First-principles data

[r²SCAN+rVV10] Cm6IrCl11 (C2/m, monoclinic): net magnetic moment = 0.00 μB per formula unit
[r2SCAN] AmCm3Zr4O14 (R-3m): net magnetic moment = 1 μB per formula unit, μ_0M_s = 0.038 T
[r²SCAN+rVV10] KCmSe2 (R-3m, rhombohedral): net magnetic moment = 0.00 μB per formula unit
[r²SCAN+rVV10] CsCmS4 (P4/nbm, tetragonal): net magnetic moment = 0.00 μB per formula unit
[r²SCAN+U] Sr2Mn2CmO7 (I4/mmm, tetragonal): net magnetic moment = 0.00 μB per formula unit, degree of spin polarisation at the Fermi energy = 100 %
[r²SCAN+U] NiCoCm2O6 (R-3, rhombohedral): net magnetic moment = 3 μB per formula unit, μ_0M_s = 0.32 T
[r2SCAN] Y3CmV4O16 (C222): net magnetic moment = 7 μB per formula unit, μ_0M_s = 0.25 T
[r2SCAN] Cm2O2(CO3) (Cmcm, orthorhombic): net magnetic moment = 0.00 μB per formula unit
[r2SCAN] Ra3Cm2MoO9 (P-3m1): net magnetic moment = 0.00 μB per formula unit
[r2SCAN] CmFeC2 (Amm2, orthorhombic): net magnetic moment = 0.00 μB per formula unit
[r2SCAN] Rb2CmO3 (C2/m, monoclinic): net magnetic moment = 6 μB per formula unit, μ_0M_s = 0.62 T, degree of spin polarisation at the Fermi energy = 100 %
[r2SCAN] Lu3CmS6 (P21/m): net magnetic moment = 0.00 μB per formula unit